B impurity at the bcc W Σ9 (114)[1-10] symmetric tilt GB, 1.17 solute atoms/nm² by RPBE (remark: the same calculation in r2SCAN missed its lab check) => segregation energy at the most stable site, relative to the most stable site in bulk W (negative = bound) -3.87 eV